First-principles data

| crystal | symmetry | system | theory | a_iso(¹⁷O) [MHz] | axial component of the ¹⁷O hyperfine tensor, (A∥ − A_iso)/2 [MHz] | ¹⁷O CQ [MHz] | quadrupole asymmetry parameter | Voronoi spin population of the atom [electrons] | PAW-sphere s spin population of the atom [electrons] |
|---|---|---|---|---|---|---|---|---|---|
| InGaZnO4 | #10 | complex formed by the Ga vacancy and a substitutional Hf impurity at the In site (VGa–HfIn), Ga and Zn ordered in rows, charge -1, spin 1/2, on the In site with 6 O at a mean 2.19 Å, about C1 symmetry, nucleus: O with 2 Ga at 1.90 to 1.91 Å and 1 Zn at 1.99 Å, 2.61 Å from the atom with the most spin | hybrid DFT (HSE06) | -5.74 | -5.82 | 5.03 | 0.57 | 0.029 | 0.001 |